{"compound": "short-circuited TiN(111)/Hf0.5Zr0.5O2(001)/TiN(111) capacitor with a polar Pca2_1 film and N-terminated electrodes", "system": "ordered-alloy film of 8 cation layers, rocksalt TiN strained to the film lattice, monodomain with sharp interfaces, P relative to cubic fluorite, 1/2 H added per outermost cation at the top interface, P directed away from the top electrode", "method": "HSE06 band edges on the r²SCAN+rVV10 line-up", "remark": "this method missed its lab check; an electrode reconstructed", "n-type SBH (polarization away from the interface) [eV]": 2.45, "electron Schottky barrier height with polarization pointing toward the interface [eV]": 4.75, "Φ_p (P pointing away from the interface) [eV]": 3.38, "p-type Schottky barrier with polarisation pointing towards the interface [eV]": 1.08}
{"compound": "short-circuited metal-insulator-metal stack (metal: Mo(110), insulator: wurtzite Al0.67Sc0.33N(0001))", "system": "8 cation planes thick, ordered alloy with zigzag chains of the rarer cation, bcc Mo strained to fit the film, single domain, with Si in place of all the outermost cations at its top interface, polarized toward the top interface", "method": "PBEsol with a finer k-mesh on r²SCAN+rVV10 geometries", "remark": "the same calculation in HSE06 missed its lab check", "n-type SBH (polarization away from the interface) [eV]": 0.80, "electron Schottky barrier height with polarization pointing toward the interface [eV]": 1.72, "Φ_p (P pointing away from the interface) [eV]": 2.09, "p-type Schottky barrier with polarisation pointing towards the interface [eV]": 1.17}
{"compound": "orthorhombic (Pca2_1) HfO2(111) ferroelectric capacitor with Ru(0001) electrodes at zero bias", "system": "6 cation planes thick, hcp Ru strained to fit the film, abrupt single-domain model, polarization counted from cubic fluorite, with 1/2 O added for each outermost cation at its top interface, polarized toward the top interface", "method": "r²SCAN+rVV10", "remark": "the same calculation in HSE06 missed its lab check", "n-type SBH (polarization away from the interface) [eV]": 2.22, "electron Schottky barrier height with polarization pointing toward the interface [eV]": 2.79, "Φ_p (P pointing away from the interface) [eV]": 2.78, "p-type Schottky barrier with polarisation pointing towards the interface [eV]": 2.22}
{"compound": "a shorted capacitor of polar (Pca21) Hf0.5Zr0.5O2 (001) between W(110) electrodes", "system": "8 cation planes thick, ordered alloy, bcc W strained to fit the film, abrupt single-domain model, polarization counted from cubic fluorite, with Ti in place of the metal of the electrode's first plane at its top interface, polarized toward the top interface", "method": "RPBE on r²SCAN+rVV10 geometries", "remark": "the same calculation in HSE06 missed its lab check; a band edge is near the Fermi level in r2SCAN+rVV10, so carriers may spill into the film; electrons in the film probably pin an interface's barrier", "n-type SBH (polarization away from the interface) [eV]": 1.19, "electron Schottky barrier height with polarization pointing toward the interface [eV]": 0.24, "Φ_p (P pointing away from the interface) [eV]": 2.94, "p-type Schottky barrier with polarisation pointing towards the interface [eV]": 3.89}